Calculated properties

crystal, space group, system, experimental value, functional, remark, electron affinity [eV]
Bi1 Sb1 Te3, No. 160, "two-dimensional crystal, N = 2 layers", -, PBE+D3(BJ), doubtful, 4.39
Li2TaNbO6, R-3, "(11-20) surface, 7.8 Å film", -, HSE06@PBE, -, 3.50
Cs2S3, Cmc21, "(100) surface, 15.7 Å film", -, DFT-PBE, -, 2.76
Hf1 S1 Se1, No. 12, "two-dimensional crystal, N = 3 layers", -, r2SCAN+rVV10, -, 5.07
(11-20) Cd3 S2 Se1 surface, No. 156, 8.5 Å thick layer, -, rev-vdW-DF2, -, 4.63
HfO2, Pca21, "(100) surface, 5.2 Å film", HfO2 (phase not stated): electron affinity 2.5 eV, HSE06@PBE, -, 2.69
indium monophosphide (InP), -, "(110) thin film, ~8 Å thick", -, BLYP, -, 3.62
MnCoF4, Cmmm, "(100) surface, 10.1 Å film", -, r2SCANh, not the ground state, 4.16
(001) monoclinic zirconium oxide surface, No. 14, 10.4 Å thick layer, ZrO2 (phase not stated): electron affinity 2.4 eV, DFT-r2SCAN, -, 3.33
antimony(III) selenide (Sb2Se3), -, two-dimensional crystal, -, DFT-PBEsol, -, 4.45
Sn2S3Se, Cm, "sheet, 1 layer", -, PBE+D3(BJ), doubtful, 5.33
Bi4S3Te3, Cm, "(010) surface, 8.4 Å film", -, DFT (LDA), -, 4.00
Al1 Ga1 N2, -, "(11-20) thin film, thickness ≈ 8 Å, B substituted for the outermost Ga", -, DFT-r2SCAN, -, 2.83
(010) Nb1 O5 Ta1 surface, No. 8, 5.8 Å thick layer, -, PBE0@PBE, -, 2.67
Br1 I1 Mg1, -, two-dimensional crystal, -, revPBE+D3(BJ), doubtful, 2.03
(110) zinc-blende cadmium(II) selenide surface, No. 216, 6.5 Å thick layer, CdSe (P63mc): electron affinity 4.95 eV (approximate value), HSE06@PBE, -, 3.89
(100) Al3 N4 Y1 surface, No. 12, 9.9 Å thick layer, -, DFT-PBE, -, 2.65
(110) rutile-type silicon(IV) oxide surface, -, 5.9 Å thick layer, SiO2 (amorphous): electron affinity 0.9 eV (298 K), DFT-PBEsol, -, 3.97
(101) Hf1 O10 Zr4 surface, No. 87, 8.5 Å thick layer, -, DFT (LDA), -, 2.82
(001) B1 gallium mononitride surface, -, 8.4 Å thick layer, GaN (P63mc): electron affinity 4.1 eV (n-type), DFT-r2SCAN, -, 4.04
SnSSe, -, sheet, -, DFT-PBE, doubtful, 5.43
(10-10) wurtzite gallium monophosphide surface, No. 186, 6.6 Å thick layer, "GaP (zincblende, F-43m): electron affinity 3.8 eV (298 K)", HSE06@PBE, -, 3.53
(100) Al4 F3 N3 surface, No. 5, 8.2 Å thick layer, -, HSE06@PBE, -, 2.21
(101) H4 Li2 Pd1 surface, No. 139, 11.0 Å thick layer, -, DFT-PBE, -, 3.71
BaGa2As2, P21/c, "(010) surface, 10.1 Å film", -, DFT-PBE, -, 3.44
(100) Al5 As3 P2 surface, No. 44, 5.9 Å thick layer, -, DFT-PBEsol, -, 5.20
(010) Al2 Ba1 Si2 surface, No. 62, 4.3 Å thick layer, -, DFT-PBE, -, 3.20
In2 S1 Se1, No. 164, "two-dimensional crystal, 1L", -, PBE0, doubtful, 3.77
(010) monoclinic caustic soda surface, -, 6.7 Å thick layer, -, DFT-PBEsol, -, 1.42
(11-20) Cd3 S1 Se1 Te1 surface, No. 156, 4.3 Å thick layer, -, DFT-HSE06, -, 3.29
(0001) rhombohedral indium sesquioxide surface, -, 9.7 Å thick layer, In2O3 (Ia-3): electron affinity 4.5 eV, DFT-PBEsol, -, 5.14
(11-20) Al1 As1 In2 P2 surface, No. 156, 6.2 Å thick layer, -, HSEsol, -, 4.54